According to DFT (PBEsol), TiLiNO (space group P$\bar{6}$m2) has a stiffness matrix element C13 of 67.24 GPa, a stiffness matrix element C44 of 118.5 GPa and an isotropic Poisson ratio (VRH) of 0.326. At the DFT (PBEsol) level, InZnTlCl$_{6}$ (space group P312) shows a stiffness matrix element C13 of 15.79 GPa, a stiffness matrix element C33 of 21.65 GPa, a stiffness matrix element C44 of 8.54 GPa, an isotropic Poisson ratio (VRH) of 0.333, an isotropic aggregate V$_{P}$ of 2.922 km/s and a transverse wave speed c$_{T}$ in a polycrystalline solid of 1.463 km/s. At the DFT (PBEsol) level, Al$_{4}$ZnP$_{4}$S (space group R3m) shows a stiffness matrix element C13 of 46.38 GPa, a stiffness matrix element C33 of 160.5 GPa, a stiffness matrix element C44 of 38.26 GPa, an isotropic Poisson ratio (VRH) of 0.280, an isotropic aggregate V$_{P}$ of 7.252 km/s and a transverse wave speed c$_{T}$ in a polycrystalline solid of 4.007 km/s. According to DFT (PBEsol), PtMoZrHf (space group P4mm) has a stiffness matrix element C13 of 123.2 GPa, a stiffness matrix element C33 of 291.9 GPa, a stiffness matrix element C44 of 56.26 GPa, a free-carrier plasma energy averaged over all directions of 4.618 eV, an intraband plasma frequency ω$_{p}$ (E ∥ ab) of 4.816 eV and a Drude ħω_p (c-axis component) of 4.192 eV. According to DFT (PBEsol), NaLiBe2P2 (space group P-3m1) has a stiffness matrix element C13 of 15.85 GPa, a stiffness matrix element C33 of 53.02 GPa, a stiffness matrix element C44 of 24.93 GPa, an isotropic Poisson ratio (VRH) of 0.191, an isotropic aggregate V$_{P}$ of 7.483 km/s and a transverse wave speed c$_{T}$ in a polycrystalline solid of 4.623 km/s. According to DFT (PBEsol), AgPdSc$_{2}$ (space group P4/mmm) has a stiffness matrix element C13 of 92.65 GPa, a stiffness matrix element C33 of 128.4 GPa, a stiffness matrix element C44 of 44.01 GPa, a free-carrier plasma energy averaged over all directions of 5.910 eV, an intraband plasma frequency ω$_{p}$ (E ∥ ab) of 5.973 eV and a Drude ħω_p (c-axis component) of 5.782 eV. At the DFT (PBEsol) level, In2ScAl2N5 (space group R3m) shows a stiffness matrix element C13 of 91.91 GPa, a stiffness matrix element C33 of 312.6 GPa, a stiffness matrix element C44 of 44.47 GPa, an isotropic Poisson ratio (VRH) of 0.328, an isotropic aggregate V$_{P}$ of 6.908 km/s and a transverse wave speed c$_{T}$ in a polycrystalline solid of 3.499 km/s. At the DFT (PBEsol) level, CuAu2In (space group P4/mmm) shows a stiffness matrix element C13 of 135.2 GPa, a stiffness matrix element C33 of 160.1 GPa, a stiffness matrix element C44 of 45.18 GPa, a free-carrier plasma energy averaged over all directions of 8.409 eV, an intraband plasma frequency ω$_{p}$ (E ∥ ab) of 8.280 eV and a Drude ħω_p (c-axis component) of 8.660 eV. At the optB88-vdW level, SrHN (space group I4mm) shows a stiffness matrix element C13 of 24.24 GPa, a stiffness matrix element C33 of 134.9 GPa, a stiffness matrix element C44 of 11.01 GPa and an isotropic Poisson ratio (VRH) of 0.302. According to DFT (PBEsol), Mg$_{2}$SiGeAs$_{4}$ (space group I$\bar{4}$) has a stiffness matrix element C13 of 49.97 GPa, a stiffness matrix element C33 of 66.92 GPa, a stiffness matrix element C44 of 38.49 GPa, an isotropic Poisson ratio (VRH) of 0.310, an isotropic aggregate V$_{P}$ of 4.911 km/s and a transverse wave speed c$_{T}$ in a polycrystalline solid of 2.578 km/s. According to SG4, Al$_{4}$As$_{3}$Sb (space group P3m1) has a stiffness matrix element C13 of 36.03 GPa, a stiffness matrix element C33 of 136.3 GPa, a stiffness matrix element C44 of 26.45 GPa, an isotropic Poisson ratio (VRH) of 0.288, an empirical Vickers hardness estimate of 5.037 GPa and an isotropic aggregate V$_{P}$ of 5.363 km/s. According to DFT (PBEsol), Mg2Cd3HgS6 (space group P3m1) has a stiffness matrix element C13 of 42.04 GPa, a stiffness matrix element C33 of 92.47 GPa, a stiffness matrix element C44 of 14.97 GPa, an isotropic Poisson ratio (VRH) of 0.368, an isotropic aggregate V$_{P}$ of 4.298 km/s and a transverse wave speed c$_{T}$ in a polycrystalline solid of 1.964 km/s. According to HSE06 hybrid DFT, BiLiSr (space group P$\bar{6}$m2) has a stiffness matrix element C13 of 7.22 GPa, a stiffness matrix element C33 of 66.33 GPa, a stiffness matrix element C44 of 13.72 GPa, an isotropic Poisson ratio (VRH) of 0.212, an isotropic aggregate V$_{P}$ of 3.260 km/s and a transverse wave speed c$_{T}$ in a polycrystalline solid of 1.970 km/s. According to DFT (PBEsol), Sn$_{3}$BaO$_{4}$ (space group P$\bar{6}$2c) has a stiffness matrix element C13 of 20.76 GPa, a stiffness matrix element C33 of 128.5 GPa, a stiffness matrix element C44 of 32.18 GPa, an isotropic Poisson ratio (VRH) of 0.277, an isotropic aggregate V$_{P}$ of 3.381 km/s and a transverse wave speed c$_{T}$ in a polycrystalline solid of 1.877 km/s. According to DFT (PBEsol), Ga$_{3}$ScO$_{6}$ (space group P$\bar{6}$m2) has a stiffness matrix element C13 of 93.43 GPa, a stiffness matrix element C33 of 299.3 GPa, a stiffness matrix element C44 of 75.46 GPa, an isotropic Poisson ratio (VRH) of 0.369, an isotropic aggregate V$_{P}$ of 6.920 km/s and a transverse wave speed c$_{T}$ in a polycrystalline solid of 3.148 km/s. According to DFT (PBEsol), CsK3Te2 (space group P-4m2) has a stiffness matrix element C13 of 8.92 GPa, a stiffness matrix element C33 of 21.79 GPa, a stiffness matrix element C44 of 4.44 GPa, an isotropic Poisson ratio (VRH) of 0.323, an isotropic aggregate V$_{P}$ of 2.639 km/s and a transverse wave speed c$_{T}$ in a polycrystalline solid of 1.351 km/s. At the HSE06 hybrid DFT level, Ga$_{3}$CuSb$_{2}$Se$_{2}$ (space group P$\bar{4}$m2) shows a stiffness matrix element C13 of 43.06 GPa, a stiffness matrix element C33 of 80.67 GPa, a stiffness matrix element C44 of 39.90 GPa, an isotropic Poisson ratio (VRH) of 0.268, an isotropic aggregate V$_{P}$ of 4.266 km/s and a transverse wave speed c$_{T}$ in a polycrystalline solid of 2.403 km/s. At the DFT (PBEsol) level, GaTiB (space group P$\bar{6}$m2) shows a stiffness matrix element C13 of 77.39 GPa, a stiffness matrix element C33 of 255.3 GPa, a stiffness matrix element C44 of 136.0 GPa, an isotropic Poisson ratio (VRH) of 0.236, an isotropic aggregate V$_{P}$ of 7.249 km/s and a transverse wave speed c$_{T}$ in a polycrystalline solid of 4.263 km/s. At the DFT (PBEsol) level, MoWY$_{2}$ (space group P4mm) shows a stiffness matrix element C13 of 38.95 GPa, a stiffness matrix element C33 of 112.5 GPa, a stiffness matrix element C44 of 29.69 GPa, a free-carrier plasma energy averaged over all directions of 4.126 eV, an intraband plasma frequency ω$_{p}$ (E ∥ ab) of 4.436 eV and a Drude ħω_p (c-axis component) of 3.421 eV. At the DFT-LDA level, Cs2SnCl2I2 (space group I4/mmm) shows a stiffness matrix element C13 of 7.05 GPa, a stiffness matrix element C33 of 35.83 GPa, a stiffness matrix element C44 of 1.66 GPa, an isotropic Poisson ratio (VRH) of 0.353, an isotropic aggregate V$_{P}$ of 2.561 km/s and a transverse wave speed c$_{T}$ in a polycrystalline solid of 1.220 km/s. According to DFT (PBEsol), MgBeZn2Te4 (space group R3m) has a stiffness matrix element C13 of 28.37 GPa, a stiffness matrix element C33 of 93.44 GPa, a stiffness matrix element C44 of 16.81 GPa, an isotropic Poisson ratio (VRH) of 0.307, an isotropic aggregate V$_{P}$ of 3.867 km/s and a transverse wave speed c$_{T}$ in a polycrystalline solid of 2.039 km/s. At the DFT (PBEsol) level, HgLiCsS$_{2}$ (space group I$\bar{4}$m2) shows a stiffness matrix element C13 of 16.41 GPa, a stiffness matrix element C33 of 41.46 GPa, a stiffness matrix element C44 of 13.73 GPa, an isotropic Poisson ratio (VRH) of 0.255, an isotropic aggregate V$_{P}$ of 3.046 km/s and a transverse wave speed c$_{T}$ in a polycrystalline solid of 1.747 km/s. At the DFT (PBEsol) level, V$_{2}$SbS (space group R3m) shows a stiffness matrix element C13 of 99.93 GPa, a stiffness matrix element C33 of 221.1 GPa, a stiffness matrix element C44 of 32.82 GPa, a free-carrier plasma energy averaged over all directions of 3.829 eV, an intraband plasma frequency ω$_{p}$ (E ∥ ab) of 4.239 eV and a Drude ħω_p (c-axis component) of 2.836 eV. According to DFT-LDA, Ti$_{2}$Pt$_{2}$GePb (space group R3m) has a stiffness matrix element C13 of 113.7 GPa, a stiffness matrix element C33 of 243.4 GPa, a stiffness matrix element C44 of 52.94 GPa, an isotropic Poisson ratio (VRH) of 0.341, an isotropic aggregate V$_{P}$ of 4.501 km/s and a transverse wave speed c$_{T}$ in a polycrystalline solid of 2.213 km/s.